the aqueous [Ga(C6H5O7)(OH)(H2O)2]⁻ ion (octahedral, singlet, ligand bound by 1 alcohol O and 2 carboxyl O, protonated at carboxyl O; ligand, in any protonation state: citrate) was studied in ωB97M-V/SMD//B3LYP-D4 with no outer waters, where its intrinsic atomic orbital (IAO) charge of the Ga atom equals 1.28 e, its intrinsic atomic orbital charge on the citrate ligand equals -2.09 e, its intrinsic atomic orbital (IAO) charge of the hydroxo ligand equals -0.58 e, its IAO charge per coordinated H2O (avg.) equals 0.20 e and its maximum hydrogen IAO charge equals 0.440 e.
[Ga(H3SiO4)2(H2O)4]+ (solvent: water) (octahedral, singlet, ligand bound by 2 O, protonated at O ×6; ligand, in any protonation state: silicate) was studied in ωB97M-V/SMD//B3LYP-D4 with no outer waters, where its intrinsic atomic orbital (IAO) charge of the Ga atom equals 1.32 e, its mean IAO group charge of a coordinated H3SiO4 unit equals -0.50 e, its IAO charge per coordinated H2O (avg.) equals 0.17 e and its maximum hydrogen IAO charge equals 0.439 e.
Within ωB97M-V/SMD//B3LYP-D4 with no outer waters, [Ga(CH5N)(H2O)5]³⁺(aq) (octahedral, singlet, ligand bound by 1 amine N; ligand, in any protonation state: methylamine) is found to have an intrinsic atomic orbital (IAO) charge of the Ga atom of 1.40 e, an intrinsic atomic orbital charge on the methylamine ligand of 0.35 e, an IAO charge per coordinated H2O (avg.) of 0.25 e and a maximum hydrogen IAO charge of 0.457 e.
Within ωB97M-V/SMD//B3LYP-D4 with no outer waters, aqueous [Ga(C2H3O3)(H2O)4]²⁺ (octahedral, singlet, ligand bound by 1 alcohol OH and 1 carboxyl O, protonated at coordinated alcohol O; ligand, in any protonation state: glycolate) is found to have an intrinsic atomic orbital (IAO) charge of the Ga atom of 1.40 e, an intrinsic atomic orbital charge on the glycolate ligand of -0.40 e, an IAO charge per coordinated H2O (avg.) of 0.25 e and a maximum hydrogen IAO charge of 0.460 e.
[Ga(H2PO4)2(H2O)4]+ (solvent: water) (octahedral, singlet, ligand bound by 2 phosphoryl O, protonated at phosphoryl O ×4; ligand, in any protonation state: phosphate) was studied in ωB97M-V/SMD//B3LYP-D4 with no outer waters, where its intrinsic atomic orbital (IAO) charge of the Ga atom equals 1.34 e, its mean IAO group charge of a coordinated H2PO4 unit equals -0.59 e, its IAO charge per coordinated H2O (avg.) equals 0.21 e and its maximum hydrogen IAO charge equals 0.453 e.
the [Ga(C2H4NO2)(H2O)4]²⁺ complex in water (octahedral, singlet, ligand bound by 1 amine N and 1 carboxyl O; ligand, in any protonation state: glycinate) was studied in ωB97M-V/SMD//B3LYP-D4 with no outer waters, where its intrinsic atomic orbital (IAO) charge of the Ga atom equals 1.37 e, its intrinsic atomic orbital charge on the glycinate ligand equals -0.34 e, its IAO charge per coordinated H2O (avg.) equals 0.24 e and its maximum hydrogen IAO charge equals 0.456 e.
aqueous [Ga(NH3)2(OH)(H2O)3]²⁺ (octahedral, singlet) was studied in ωB97M-V/SMD//B3LYP-D4 with no outer waters, where its intrinsic atomic orbital (IAO) charge of the Ga atom equals 1.33 e, its mean charge on an ammine (NH3) ligand from intrinsic atomic orbital analysis equals 0.31 e, its IAO charge per coordinated H2O (avg.) equals 0.21 e, its intrinsic atomic orbital (IAO) charge of the hydroxo ligand equals -0.57 e and its maximum hydrogen IAO charge equals 0.444 e.